According to RPBE, germanium at the Σ17 (530)[001] symmetric tilt boundary of bcc Mo (one solute atom per 0.87 nm²) (remark: the same calculation in r2SCAN missed its lab check) has a segregation energy from a substitutional site in bulk Mo (negative if bound) (most stable site) of -0.58 eV.
At the r2SCAN level, Si at the coincidence interface of Mo(001) with TiN(001) (substituting on the most compressed Mo site, one solute atom per 0.79 nm², matched at 8:9 surface cells, rotated by 45°, TiN strained by -0.7% and -0.7%) (remark: not checked against measurements; an idealized interface, with no sites tried inside the TiN) shows a segregation energy from a substitutional site in bulk Mo (negative if bound) of -0.43 eV.